Simulation summary

Within optB86b-vdW, ordered Sc0.5In0.5N in R-3m, no. 166 ((0001)-plane biaxial strain: +2.4%) is found to have a total energy per atom referenced to zero strain of 17.27 meV/atom and a mean in-plane stress σ∥ (positive = tensile) of 9.350 GPa.

Within r²SCAN+D3(BJ), Hf2PtSe3STe2 in Cm (+1% biaxial strain in the (001) plane) is found to have a mean atomic volume of 25.6 Å³/atom.

Within AM05, CrB-type VB in Cmcm (-2.4% uniaxial strain along [010]) is found to have a frequency of the lowest Γ-point optical mode (negative values denote imaginary frequencies) of 293.6 cm-1.

Within PET-MAD-S 1.6 (machine-learned potential), ordered Si2.5Ge0.5C2 in I-4, no. 82 is found to have a frequency of the lowest Γ-point optical mode (negative values denote imaginary frequencies) of 245.7 cm-1, a Tr(κL)/3 at room temperature of 124.7 W/m·K, a lattice thermal conductivity perpendicular to the c axis at room temperature of 128.6 W/m·K, a c-axis lattice thermal conductivity at room temperature of 116.8 W/m·K and an average κL at room temperature (isotopically pure) of 148.3 W/m·K.

BaSrAgBi in F-43m, no. 216 (constrained to the BaCaAgBi lattice) was studied in WC, where its computed band gap equals 0.00 eV.

Within HSE06, CsAu3S2 in P-3m1, no. 164 is found to have an enthalpy of formation of -0.57 eV per atom.

Within HSE06, InGa2Al2As5 in Imm2, no. 44 (constrained to the InGa2Al2P5 lattice) is found to have a computed lowest direct bandgap of 1.735 eV.

Within PET-MAD-S 1.6 (machine-learned potential), NaClF6 in R-3, no. 148 is found to have a mean atomic volume of 12.5 Å³/atom.